{"compound": "the reactant complex of the gas-phase protolysis In(CH3)3 + CH3CH(CH3)OH → In(CH3CH(CH3)O)(CH3)2 + CH4", "system": "singlet", "method": "ωB97X-D3(BJ)", "scissile In–C bond distance [Å]": 2.17, "Mayer bond order of the reaction's scissile In–C bond": 1.03, "scissile H–O bond distance [Å]": 0.97, "Mayer bond order of the reaction's scissile H–O bond": 0.95, "d(In–O) for the bond formed by the reaction [Å]": 2.41, "MBO(In–O) for the bond formed during the reaction": 0.19}